Simulation summary

[LDA] ZnAl3 (I4/mmm): lowest ω_opt(Γ) (< 0 if imaginary) = 132.8 1/cm
[PET-OMat-S (machine-learned potential)] Cu2SiO3 (Imm2): lowest ω_opt(Γ) (< 0 if imaginary) = -67.94 1/cm
[HSE06] K2Li4AsSb (Pmm2): lowest ω_opt(Γ) (< 0 if imaginary) = 64.35 1/cm
[r²SCAN] CdSiN2 (I-42d): lowest ω_opt(Γ) (< 0 if imaginary) = 126.5 1/cm, mean clamped-ion dielectric constant = 5.350, zero-frequency electronic refractive index (directional average) = 2.313, signed birefringence (nε − nω) = -0.063
[PET-OMAD-S (machine-learned potential)] MoTa2NbC4 (Pmmm): lowest ω_opt(Γ) (< 0 if imaginary) = -72.39 1/cm
[r²SCAN] Mg5S4Te (I-4m2), +2.25% biaxial strain in the (001) plane, other dimensions held: lowest ω_opt(Γ) (< 0 if imaginary) = 58.33 1/cm
[SevenNet-l3i5 (machine-learned potential)] WTiSi3C5 (P3m1): lowest ω_opt(Γ) (< 0 if imaginary) = 55.44 1/cm
[PET-MAD-S 1.6 (machine-learned potential)] ZnCdSn2P2As2 (C2), +2% uniaxial strain along [001]: lowest ω_opt(Γ) (< 0 if imaginary) = 64.69 1/cm
[PET-OMAD-S (machine-learned potential)] Ga3B2P3Sb2 (R3m), +1% biaxial strain in the (0001) plane, other dimensions held: lowest ω_opt(Γ) (< 0 if imaginary) = 36.84 1/cm
[r²SCAN] Sn2O (P-3m1): lowest ω_opt(Γ) (< 0 if imaginary) = -190.8 1/cm
[r²SCAN] potassium thioantimonite (K3SbS3) (R3m): lowest ω_opt(Γ) (< 0 if imaginary) = 63.57 1/cm, mean clamped-ion dielectric constant = 3.700, zero-frequency electronic refractive index (directional average) = 1.923, signed birefringence (nε − nω) = -0.181
[HISS] Mg5PdZn (P4/mmm): lowest ω_opt(Γ) (< 0 if imaginary) = 98.98 1/cm
[rVV10] ScSbSe3 (P21/m), +1% uniaxial strain along [100]: lowest ω_opt(Γ) (< 0 if imaginary) = 48.69 1/cm
[MACE-MPA-0 (machine-learned potential)] Zr2Co (I4/mcm): lowest ω_opt(Γ) (< 0 if imaginary) = 91.74 1/cm
[HSE06] Ni3SnN (Pm-3m), +3% biaxial strain in the (111) plane: lowest ω_opt(Γ) (< 0 if imaginary) = 36.10 1/cm
[PBE0] GdNbO4 (I41/amd), on the lattice of GdVO4: lowest ω_opt(Γ) (< 0 if imaginary) = -77.09 1/cm
[MACE-MPA-0 (machine-learned potential)] KLaTi2O6 (C2/m): lowest ω_opt(Γ) (< 0 if imaginary) = 15.87 1/cm
[r²SCAN] ScKF4 (P4/mmm), on the lattice of ScAgF4: lowest ω_opt(Γ) (< 0 if imaginary) = 162.7 1/cm, mean clamped-ion dielectric constant = 2.406, zero-frequency electronic refractive index (directional average) = 1.551, signed birefringence (nε − nω) = -0.052
[HSE06] ZnAl4Sb4S (R3m), +1.12% shear strain between [0001] and [1-100]: lowest ω_opt(Γ) (< 0 if imaginary) = 39.39 1/cm
[PBEsol] SrRu2O6 (P-31m), -4.5% biaxial strain in the (0001) plane: lowest ω_opt(Γ) (< 0 if imaginary) = 105.6 1/cm
[SevenNet-0 (machine-learned potential)] Cd4ZnS5 (I-4m2): lowest ω_opt(Γ) (< 0 if imaginary) = 41.46 1/cm
[HSE06] YMoC2 (P6_3/mmc): lowest ω_opt(Γ) (< 0 if imaginary) = 132.4 1/cm
[PBEsol] AgCuTl2S4 (I-42m), +3.6% biaxial strain in the (001) plane, other dimensions held: lowest ω_opt(Γ) (< 0 if imaginary) = 48.27 1/cm
[PBEsol] Sc2Se3 (Pnma): lowest ω_opt(Γ) (< 0 if imaginary) = 46.58 1/cm